Sb2OS2, ultrathin sheet, +4.8% uniaxial strain in its plane, at right angles to a shortest lattice vector
functional: PBEsol
electron affinity (EA): 3.42 eV

ZnSnBr6, sheet
functional: r²SCAN
electron affinity (EA): 5.18 eV

WSeTe, sheet
functional: PBEsol
remark: doubtful
electron affinity (EA): 3.20 eV

W2S3Se, sheet
functional: optB88-vdW
remark: doubtful
electron affinity (EA): 3.65 eV

ZnSnSSe, ultrathin sheet, -1% uniaxial strain in its plane, at right angles to a shortest lattice vector
functional: PBEsol
remark: doubtful
electron affinity (EA): 4.71 eV

Ga6Te3Se2S, ultrathin sheet, +3% biaxial strain in its plane
functional: PBE
remark: doubtful
electron affinity (EA): 4.42 eV

HfSSe, ultrathin sheet, +0.75% biaxial strain in its plane
functional: LDA
remark: doubtful
electron affinity (EA): 5.20 eV

W3S5Te, sheet
functional: PBE
remark: doubtful
electron affinity (EA): 3.37 eV

GaTe, ultrathin sheet, on the lattice of GaSe
functional: HSE06@PBE
electron affinity (EA): 3.28 eV

Pt2HfSSe5, ultrathin sheet, +1% uniaxial strain along a shortest lattice vector
functional: HSE06@PBE
remark: doubtful
electron affinity (EA): 4.59 eV

WMoSe4, sheet, +1% biaxial strain in its plane
functional: HSE03
electron affinity (EA): 3.88 eV

BiScTe3, sheet
functional: rSCAN
remark: doubtful
electron affinity (EA): 3.85 eV

PdPtS4, ultrathin sheet, +1.5% biaxial strain in its plane
functional: PBEsol
electron affinity (EA): 5.20 eV

GeP, ultrathin sheet, -1% biaxial strain in its plane
functional: r²SCAN
electron affinity (EA): 3.89 eV

ZrHf3Se4Te4, ultrathin sheet, +1.5% biaxial strain in its plane
functional: HSE06
electron affinity (EA): 4.63 eV

MoSTe, ultrathin sheet, +2% uniaxial strain along a shortest lattice vector
functional: PBE
remark: doubtful
electron affinity (EA): 4.94 eV

GeSb2SeTe3, ultrathin sheet
functional: PBEsol
remark: doubtful
electron affinity (EA): 3.99 eV

Ge2PBr, ultrathin sheet, +2% biaxial strain in its plane
functional: PBE+D2
electron affinity (EA): 4.42 eV

MoSSe, sheet, +1% uniaxial strain in its plane, at right angles to a shortest lattice vector
functional: PBEsol
remark: doubtful
electron affinity (EA): 4.42 eV

MoS2, sheet, +1.2% biaxial strain in its plane
functional: PBE
electron affinity (EA): 4.47 eV

MoSe2, ultrathin sheet, on the lattice of MoS2
functional: AM05
electron affinity (EA): 3.74 eV

Bi3SbS3Te3, ultrathin sheet, +2% biaxial strain in its plane
functional: r²SCAN
remark: doubtful
electron affinity (EA): 5.13 eV

BiSbSe2Te, ultrathin sheet, -1% biaxial strain in its plane
functional: r²SCAN
electron affinity (EA): 4.58 eV

BiSnSbTe4, ultrathin sheet
functional: PBE
electron affinity (EA): 4.39 eV

TiS3, sheet
functional: PBEsol
electron affinity (EA): 5.15 eV

PbO, sheet, -1.5% uniaxial strain in its plane, at right angles to a shortest lattice vector
functional: PBE
electron affinity (EA): 2.02 eV

MnPS3, ultrathin sheet, -0.75% biaxial strain in its plane
functional: PBE
electron affinity (EA): 5.17 eV

PtSnSe4, ultrathin sheet, -3% biaxial strain in its plane
functional: PBEsol
electron affinity (EA): 4.68 eV

Sn4S2SeTe, ultrathin sheet, on the lattice of Ge4S2SeTe
functional: HSE06
remark: doubtful
electron affinity (EA): 3.09 eV

ZrSe2, ultrathin sheet
functional: PBE
electron affinity (EA): 5.12 eV

ordered GeS0.5Se0.5, ultrathin sheet
functional: LAK
remark: doubtful
electron affinity (EA): 2.87 eV

CdI2, ultrathin sheet
functional: SCAN
electron affinity (EA): 3.80 eV